Relaxed structures from a DFT study of RhO(hfac) adsorbed on Rh(100)

They can include metastable forms and reference structures, such as a clean host or a free molecule. Learned potentials proposed many of the starting structures, and made any amorphous part.

A slab (C5F6HO3Rh126), relaxed in rev-vdW-DF2 with the first 75 atoms held:
141
Lattice="13.4753 0 0 0 13.4753 0 0 0 25" pbc="T T F"
Rh 0 0 6
Rh 2.695 0 6
Rh 5.39 0 6
Rh 8.085 0 6
Rh 10.78 0 6
Rh 0 2.695 6
Rh 2.695 2.695 6
Rh 5.39 2.695 6
Rh 8.085 2.695 6
Rh 10.78 2.695 6
Rh 0 5.39 6
Rh 2.695 5.39 6
Rh 5.39 5.39 6
Rh 8.085 5.39 6
Rh 10.78 5.39 6
Rh 0 8.085 6
Rh 2.695 8.085 6
Rh 5.39 8.085 6
Rh 8.085 8.085 6
Rh 10.78 8.085 6
Rh 0 10.78 6
Rh 2.695 10.78 6
Rh 5.39 10.78 6
Rh 8.085 10.78 6
Rh 10.78 10.78 6
Rh 1.348 1.348 7.906
Rh 4.043 1.348 7.906
Rh 6.738 1.348 7.906
Rh 9.433 1.348 7.906
Rh 12.128 1.348 7.906
Rh 1.348 4.043 7.906
Rh 4.043 4.043 7.906
Rh 6.738 4.043 7.906
Rh 9.433 4.043 7.906
Rh 12.128 4.043 7.906
Rh 1.348 6.738 7.906
Rh 4.043 6.738 7.906
Rh 6.738 6.738 7.906
Rh 9.433 6.738 7.906
Rh 12.128 6.738 7.906
Rh 1.348 9.433 7.906
Rh 4.043 9.433 7.906
Rh 6.738 9.433 7.906
Rh 9.433 9.433 7.906
Rh 12.128 9.433 7.906
Rh 1.348 12.128 7.906
Rh 4.043 12.128 7.906
Rh 6.738 12.128 7.906
Rh 9.433 12.128 7.906
Rh 12.128 12.128 7.906
Rh 0 0 9.811
Rh 2.695 0 9.811
Rh 5.39 0 9.811
Rh 8.085 0 9.811
Rh 10.78 0 9.811
Rh 0 2.695 9.811
Rh 2.695 2.695 9.811
Rh 5.39 2.695 9.811
Rh 8.085 2.695 9.811
Rh 10.78 2.695 9.811
Rh 0 5.39 9.811
Rh 2.695 5.39 9.811
Rh 5.39 5.39 9.811
Rh 8.085 5.39 9.811
Rh 10.78 5.39 9.811
Rh 0 8.085 9.811
Rh 2.695 8.085 9.811
Rh 5.39 8.085 9.811
Rh 8.085 8.085 9.811
Rh 10.78 8.085 9.811
Rh 0 10.78 9.811
Rh 2.695 10.78 9.811
Rh 5.39 10.78 9.811
Rh 8.085 10.78 9.811
Rh 10.78 10.78 9.811
Rh 1.358 1.346 11.72
Rh 4.056 1.338 11.742
Rh 12.132 1.349 11.721
Rh 9.433 1.352 11.72
Rh 1.349 4.044 11.721
Rh 4.045 4.046 11.723
Rh 6.739 4.039 11.728
Rh 9.433 4.043 11.727
Rh 12.129 4.05 11.726
Rh 1.343 6.737 11.734
Rh 4.034 6.748 11.746
Rh 6.738 6.737 11.725
Rh 9.436 6.737 11.723
Rh 12.135 6.749 11.743
Rh 1.344 9.435 11.712
Rh 4.059 9.423 11.743
Rh 6.725 9.448 11.746
Rh 9.44 9.431 11.719
Rh 12.138 9.435 11.744
Rh 1.329 12.13 11.706
Rh 4.046 12.13 11.719
Rh 6.749 12.13 11.736
Rh 9.449 12.128 11.724
Rh 12.144 12.115 11.747
Rh 6.718 1.329 11.755
Rh 0.005 0.042 13.545
Rh 8.126 0.009 13.547
Rh 10.788 0.006 13.549
Rh 2.706 5.366 13.547
Rh 2.661 10.749 13.476
Rh 8.131 10.77 13.546
Rh 2.648 0.024 13.569
Rh 0 2.707 13.551
Rh 2.686 2.694 13.553
Rh 5.388 2.706 13.555
Rh 8.089 2.699 13.555
Rh 10.784 2.695 13.552
Rh 5.401 5.386 13.559
Rh 8.088 5.392 13.553
Rh 10.779 5.393 13.553
Rh 13.472 5.38 13.556
Rh 0.026 8.102 13.634
Rh 2.703 8.073 13.609
Rh 5.42 8.076 13.556
Rh 8.096 8.081 13.555
Rh 10.768 8.087 13.554
Rh 10.785 10.778 13.555
Rh 5.403 0.055 13.711
Rh 5.433 10.73 13.703
Rh 0.034 10.851 13.747
O 5.669 12.149 15.093
Rh 3.759 11.946 15.375
O 2.18 8.438 15.512
C 0.846 8.483 15.597
C 0.142 9.78 15.658
C 0.732 11.095 15.873
H 12.591 9.695 16.025
O 2.005 11.358 16.123
F 0.781 6.199 16.355
F 0.127 13.366 16.381
F 11.988 11.89 16.48
C 0.313 7.447 16.606
F 12.432 7.382 16.624
C 13.318 12.069 16.677
F 0.713 7.775 17.858
F 0.074 11.907 17.999

A slab (C5F6HO3Rh126), relaxed in rev-vdW-DF2 with the first 75 atoms held:
141
Lattice="13.4753 0 0 0 13.4753 0 0 0 25" pbc="T T F"
Rh 0 0 6
Rh 2.695 0 6
Rh 5.39 0 6
Rh 8.085 0 6
Rh 10.78 0 6
Rh 0 2.695 6
Rh 2.695 2.695 6
Rh 5.39 2.695 6
Rh 8.085 2.695 6
Rh 10.78 2.695 6
Rh 0 5.39 6
Rh 2.695 5.39 6
Rh 5.39 5.39 6
Rh 8.085 5.39 6
Rh 10.78 5.39 6
Rh 0 8.085 6
Rh 2.695 8.085 6
Rh 5.39 8.085 6
Rh 8.085 8.085 6
Rh 10.78 8.085 6
Rh 0 10.78 6
Rh 2.695 10.78 6
Rh 5.39 10.78 6
Rh 8.085 10.78 6
Rh 10.78 10.78 6
Rh 1.348 1.348 7.906
Rh 4.043 1.348 7.906
Rh 6.738 1.348 7.906
Rh 9.433 1.348 7.906
Rh 12.128 1.348 7.906
Rh 1.348 4.043 7.906
Rh 4.043 4.043 7.906
Rh 6.738 4.043 7.906
Rh 9.433 4.043 7.906
Rh 12.128 4.043 7.906
Rh 1.348 6.738 7.906
Rh 4.043 6.738 7.906
Rh 6.738 6.738 7.906
Rh 9.433 6.738 7.906
Rh 12.128 6.738 7.906
Rh 1.348 9.433 7.906
Rh 4.043 9.433 7.906
Rh 6.738 9.433 7.906
Rh 9.433 9.433 7.906
Rh 12.128 9.433 7.906
Rh 1.348 12.128 7.906
Rh 4.043 12.128 7.906
Rh 6.738 12.128 7.906
Rh 9.433 12.128 7.906
Rh 12.128 12.128 7.906
Rh 0 0 9.811
Rh 2.695 0 9.811
Rh 5.39 0 9.811
Rh 8.085 0 9.811
Rh 10.78 0 9.811
Rh 0 2.695 9.811
Rh 2.695 2.695 9.811
Rh 5.39 2.695 9.811
Rh 8.085 2.695 9.811
Rh 10.78 2.695 9.811
Rh 0 5.39 9.811
Rh 2.695 5.39 9.811
Rh 5.39 5.39 9.811
Rh 8.085 5.39 9.811
Rh 10.78 5.39 9.811
Rh 0 8.085 9.811
Rh 2.695 8.085 9.811
Rh 5.39 8.085 9.811
Rh 8.085 8.085 9.811
Rh 10.78 8.085 9.811
Rh 0 10.78 9.811
Rh 2.695 10.78 9.811
Rh 5.39 10.78 9.811
Rh 8.085 10.78 9.811
Rh 10.78 10.78 9.811
Rh 1.333 1.34 11.738
Rh 6.754 1.332 11.749
Rh 9.421 1.331 11.748
Rh 12.121 1.349 11.73
Rh 4.04 1.353 11.716
Rh 1.348 4.039 11.725
Rh 4.042 4.045 11.726
Rh 6.734 4.043 11.727
Rh 9.426 4.045 11.715
Rh 12.13 4.047 11.714
Rh 1.348 6.741 11.725
Rh 4.042 6.736 11.726
Rh 6.734 6.737 11.727
Rh 9.426 6.736 11.715
Rh 12.13 6.734 11.714
Rh 1.332 9.441 11.738
Rh 4.04 9.428 11.716
Rh 6.754 9.448 11.749
Rh 9.421 9.449 11.748
Rh 12.121 9.432 11.731
Rh 1.341 12.128 11.737
Rh 4.031 12.128 11.713
Rh 6.733 12.128 11.731
Rh 9.455 12.128 11.75
Rh 12.144 12.128 11.725
Rh 2.702 0 13.546
Rh 5.337 0.009 13.543
Rh 10.77 2.741 13.533
Rh 10.778 5.39 13.546
Rh 10.771 8.039 13.533
Rh 2.702 10.78 13.546
Rh 5.337 10.771 13.543
Rh 10.813 0.098 13.601
Rh 0.004 2.721 13.551
Rh 2.698 2.692 13.551
Rh 5.384 2.699 13.553
Rh 8.075 2.711 13.553
Rh 2.69 5.39 13.553
Rh 5.388 5.39 13.554
Rh 8.082 5.39 13.557
Rh 13.473 5.39 13.55
Rh 0.004 8.059 13.55
Rh 2.698 8.088 13.551
Rh 5.384 8.081 13.553
Rh 8.075 8.07 13.553
Rh 10.814 10.683 13.601
Rh 0.017 0.039 13.678
Rh 8.03 0.061 13.707
Rh 0.017 10.742 13.68
Rh 8.031 10.72 13.707
O 7.697 12.127 15.074
Rh 9.598 12.129 15.356
O 11.35 0.065 15.592
O 11.351 10.712 15.593
C 13.373 12.127 15.612
C 12.7 13.417 15.65
C 12.7 10.836 15.652
H 0.903 12.128 16.038
F 12.878 2.221 16.374
F 12.883 8.556 16.374
C 13.28 0.954 16.645
C 13.282 9.824 16.647
F 1.158 0.946 16.667
F 1.16 9.836 16.671
F 12.853 0.664 17.899
F 12.851 10.112 17.9

A slab (C5F6HO3Rh126), relaxed in rev-vdW-DF2 with the first 75 atoms held:
141
Lattice="13.4753 0 0 0 13.4753 0 0 0 25" pbc="T T F"
Rh 0 0 6
Rh 2.695 0 6
Rh 5.39 0 6
Rh 8.085 0 6
Rh 10.78 0 6
Rh 0 2.695 6
Rh 2.695 2.695 6
Rh 5.39 2.695 6
Rh 8.085 2.695 6
Rh 10.78 2.695 6
Rh 0 5.39 6
Rh 2.695 5.39 6
Rh 5.39 5.39 6
Rh 8.085 5.39 6
Rh 10.78 5.39 6
Rh 0 8.085 6
Rh 2.695 8.085 6
Rh 5.39 8.085 6
Rh 8.085 8.085 6
Rh 10.78 8.085 6
Rh 0 10.78 6
Rh 2.695 10.78 6
Rh 5.39 10.78 6
Rh 8.085 10.78 6
Rh 10.78 10.78 6
Rh 1.348 1.348 7.906
Rh 4.043 1.348 7.906
Rh 6.738 1.348 7.906
Rh 9.433 1.348 7.906
Rh 12.128 1.348 7.906
Rh 1.348 4.043 7.906
Rh 4.043 4.043 7.906
Rh 6.738 4.043 7.906
Rh 9.433 4.043 7.906
Rh 12.128 4.043 7.906
Rh 1.348 6.738 7.906
Rh 4.043 6.738 7.906
Rh 6.738 6.738 7.906
Rh 9.433 6.738 7.906
Rh 12.128 6.738 7.906
Rh 1.348 9.433 7.906
Rh 4.043 9.433 7.906
Rh 6.738 9.433 7.906
Rh 9.433 9.433 7.906
Rh 12.128 9.433 7.906
Rh 1.348 12.128 7.906
Rh 4.043 12.128 7.906
Rh 6.738 12.128 7.906
Rh 9.433 12.128 7.906
Rh 12.128 12.128 7.906
Rh 0 0 9.811
Rh 2.695 0 9.811
Rh 5.39 0 9.811
Rh 8.085 0 9.811
Rh 10.78 0 9.811
Rh 0 2.695 9.811
Rh 2.695 2.695 9.811
Rh 5.39 2.695 9.811
Rh 8.085 2.695 9.811
Rh 10.78 2.695 9.811
Rh 0 5.39 9.811
Rh 2.695 5.39 9.811
Rh 5.39 5.39 9.811
Rh 8.085 5.39 9.811
Rh 10.78 5.39 9.811
Rh 0 8.085 9.811
Rh 2.695 8.085 9.811
Rh 5.39 8.085 9.811
Rh 8.085 8.085 9.811
Rh 10.78 8.085 9.811
Rh 0 10.78 9.811
Rh 2.695 10.78 9.811
Rh 5.39 10.78 9.811
Rh 8.085 10.78 9.811
Rh 10.78 10.78 9.811
Rh 4.055 1.345 11.724
Rh 6.75 1.332 11.743
Rh 9.416 1.333 11.749
Rh 1.348 1.359 11.718
Rh 12.127 1.356 11.721
Rh 4.042 4.041 11.722
Rh 6.741 4.042 11.721
Rh 9.435 4.042 11.728
Rh 12.13 4.046 11.729
Rh 1.35 4.054 11.728
Rh 1.36 6.75 11.743
Rh 4.038 6.737 11.725
Rh 6.733 6.744 11.732
Rh 9.437 6.735 11.723
Rh 12.136 6.74 11.727
Rh 1.359 9.431 11.74
Rh 4.05 9.437 11.722
Rh 6.768 9.431 11.733
Rh 9.425 9.449 11.749
Rh 12.134 9.429 11.721
Rh 1.346 12.137 11.721
Rh 4.029 12.126 11.722
Rh 6.717 12.109 11.749
Rh 9.436 12.132 11.735
Rh 12.135 12.131 11.719
Rh 0.008 0.009 13.549
Rh 2.69 0.042 13.542
Rh 10.822 0.012 13.545
Rh 5.399 5.368 13.541
Rh 8.114 8.071 13.546
Rh 10.823 10.772 13.544
Rh 13.47 10.785 13.54
Rh 5.338 0.019 13.57
Rh 0.003 2.699 13.554
Rh 2.693 2.709 13.555
Rh 5.382 2.695 13.552
Rh 8.084 2.709 13.553
Rh 10.784 2.701 13.554
Rh 0.006 5.397 13.555
Rh 2.697 5.393 13.559
Rh 8.093 5.388 13.557
Rh 10.785 5.395 13.554
Rh 5.418 7.991 13.585
Rh 0.008 8.088 13.56
Rh 10.797 8.08 13.557
Rh 5.345 10.735 13.578
Rh 2.655 10.831 13.623
Rh 8.109 0.069 13.695
Rh 2.752 8.15 13.668
Rh 8.126 10.727 13.703
O 8.392 12.156 15.072
O 4.997 9.217 15.175
C 3.658 9.017 15.447
Rh 6.504 12.042 15.427
C 2.893 10.275 15.676
H 1.879 10.104 16.053
C 3.466 11.497 16.184
O 4.674 11.882 16.279
F 4.183 6.876 16.434
C 3.498 8.025 16.616
F 2.751 0.258 16.672
F 1.198 12.195 16.715
F 2.193 7.709 16.814
C 2.506 12.436 16.962
F 3.955 8.582 17.769
F 2.711 12.265 18.288

A slab (C5F6HO3Rh126), relaxed in rev-vdW-DF2 with the first 75 atoms held:
141
Lattice="13.4753 0 0 0 13.4753 0 0 0 25" pbc="T T F"
Rh 0 0 6
Rh 2.695 0 6
Rh 5.39 0 6
Rh 8.085 0 6
Rh 10.78 0 6
Rh 0 2.695 6
Rh 2.695 2.695 6
Rh 5.39 2.695 6
Rh 8.085 2.695 6
Rh 10.78 2.695 6
Rh 0 5.39 6
Rh 2.695 5.39 6
Rh 5.39 5.39 6
Rh 8.085 5.39 6
Rh 10.78 5.39 6
Rh 0 8.085 6
Rh 2.695 8.085 6
Rh 5.39 8.085 6
Rh 8.085 8.085 6
Rh 10.78 8.085 6
Rh 0 10.78 6
Rh 2.695 10.78 6
Rh 5.39 10.78 6
Rh 8.085 10.78 6
Rh 10.78 10.78 6
Rh 1.348 1.348 7.906
Rh 4.043 1.348 7.906
Rh 6.738 1.348 7.906
Rh 9.433 1.348 7.906
Rh 12.128 1.348 7.906
Rh 1.348 4.043 7.906
Rh 4.043 4.043 7.906
Rh 6.738 4.043 7.906
Rh 9.433 4.043 7.906
Rh 12.128 4.043 7.906
Rh 1.348 6.738 7.906
Rh 4.043 6.738 7.906
Rh 6.738 6.738 7.906
Rh 9.433 6.738 7.906
Rh 12.128 6.738 7.906
Rh 1.348 9.433 7.906
Rh 4.043 9.433 7.906
Rh 6.738 9.433 7.906
Rh 9.433 9.433 7.906
Rh 12.128 9.433 7.906
Rh 1.348 12.128 7.906
Rh 4.043 12.128 7.906
Rh 6.738 12.128 7.906
Rh 9.433 12.128 7.906
Rh 12.128 12.128 7.906
Rh 0 0 9.811
Rh 2.695 0 9.811
Rh 5.39 0 9.811
Rh 8.085 0 9.811
Rh 10.78 0 9.811
Rh 0 2.695 9.811
Rh 2.695 2.695 9.811
Rh 5.39 2.695 9.811
Rh 8.085 2.695 9.811
Rh 10.78 2.695 9.811
Rh 0 5.39 9.811
Rh 2.695 5.39 9.811
Rh 5.39 5.39 9.811
Rh 8.085 5.39 9.811
Rh 10.78 5.39 9.811
Rh 0 8.085 9.811
Rh 2.695 8.085 9.811
Rh 5.39 8.085 9.811
Rh 8.085 8.085 9.811
Rh 10.78 8.085 9.811
Rh 0 10.78 9.811
Rh 2.695 10.78 9.811
Rh 5.39 10.78 9.811
Rh 8.085 10.78 9.811
Rh 10.78 10.78 9.811
Rh 1.351 1.349 11.721
Rh 4.053 1.346 11.72
Rh 6.751 1.339 11.742
Rh 12.128 1.352 11.721
Rh 4.044 4.044 11.721
Rh 6.74 4.046 11.723
Rh 9.434 4.039 11.727
Rh 12.128 4.043 11.727
Rh 1.349 4.05 11.727
Rh 1.355 6.749 11.743
Rh 4.038 6.738 11.735
Rh 6.73 6.748 11.746
Rh 9.433 6.737 11.725
Rh 12.132 6.737 11.723
Rh 1.358 9.435 11.745
Rh 4.039 9.435 11.712
Rh 6.755 9.423 11.743
Rh 9.421 9.448 11.746
Rh 12.135 9.431 11.719
Rh 1.364 12.115 11.748
Rh 4.024 12.131 11.706
Rh 6.741 12.13 11.719
Rh 9.443 12.13 11.737
Rh 12.144 12.128 11.724
Rh 9.414 1.329 11.755
Rh 0.007 0.006 13.549
Rh 2.7 0.042 13.545
Rh 10.821 0.008 13.547
Rh 5.401 5.366 13.547
Rh 5.356 10.748 13.476
Rh 10.825 10.77 13.546
Rh 5.344 0.025 13.57
Rh 0.004 2.695 13.552
Rh 2.695 2.707 13.551
Rh 5.381 2.695 13.553
Rh 8.083 2.707 13.555
Rh 10.784 2.699 13.555
Rh -0.001 5.393 13.553
Rh 2.692 5.381 13.556
Rh 8.096 5.386 13.559
Rh 10.783 5.392 13.553
Rh 2.722 8.103 13.636
Rh 5.398 8.074 13.608
Rh 8.115 8.076 13.556
Rh 10.791 8.081 13.555
Rh 13.464 8.087 13.554
Rh 0.005 10.778 13.555
Rh 8.097 0.058 13.71
Rh 8.126 10.729 13.702
Rh 2.73 10.852 13.747
O 8.361 12.15 15.091
Rh 6.451 11.947 15.375
O 4.88 8.448 15.51
C 3.546 8.489 15.598
C 2.838 9.783 15.658
C 3.425 11.098 15.874
H 1.811 9.693 16.024
O 4.697 11.363 16.126
F 3.488 6.205 16.356
F 2.817 13.368 16.384
F 1.204 11.89 16.478
F 1.662 7.384 16.629
C 3.018 7.451 16.608
C 2.534 12.071 16.678
F 3.422 7.781 17.859
F 2.763 11.906 17.999
